Cs2SnSe3 (C2/m, #12); derived from AMSET without the carriers' screening of phonons (r2SCAN's bands fitted to HSE06's, with spin-orbit coupling), and from the phonons' Boltzmann equation (r2SCAN+rVV10); peak n-type ZT at 900 K with the lattice thermal conductivity scaled from 300 K: 0.521
ε-In2S3; derived from AMSET without the carriers' screening of phonons (r2SCAN's bands fitted to HSE06's, with spin-orbit coupling), and from the phonons' Boltzmann equation (r2SCAN+rVV10); peak n-type ZT at 900 K with the lattice thermal conductivity scaled from 300 K: 0.228
BiAsO4 (I41/a, #88); derived from AMSET without the carriers' screening of phonons (r2SCAN's bands fitted to HSE06's, with spin-orbit coupling), and from the phonons' Boltzmann equation (r2SCAN); peak n-type ZT at 900 K with the lattice thermal conductivity scaled from 300 K: 0.397
Lu2TeO6 (P42/mnm, #136); derived from AMSET without the carriers' screening of phonons (r2SCAN's bands fitted to HSE06's, with spin-orbit coupling), and from the phonons' Boltzmann equation (r2SCAN); peak n-type ZT at 900 K with the lattice thermal conductivity scaled from 300 K: 0.0447